First-principles data

Formula  Symmetry  Theory  Remark  Result
KLiSb2O6  R3  HSE06+D3  -  calculated Eg (direct) 2.65 eV; ρ 5.63 g/cm³; decomposition energy ΔEd (compound minus competing phases) 124 meV per atom
MgErNaCl6  Cc, #9  r²SCAN+rVV10  4f moments left out  net magnetic moment μ 0.00 Bohr magnetons per atom
SnSe containing 10^17.5 Li atoms/cm³, grown at 400 °C and anion richness 1 (0 = anion-poor, 1 = anion-rich)  -  VASP (PBEsol)  -  log10 of the hole concentration in cm⁻³ 19.84; acceptor transition level relative to the VBM 0.00087 eV; base-10 logarithm of the equilibrium solubility in cm⁻³ 20.26; solute supersaturation Δμ -0.455 eV
CaLi2O2  P-3m1, #164  HSE06 hybrid DFT  -  calculated E_gap 6.38 eV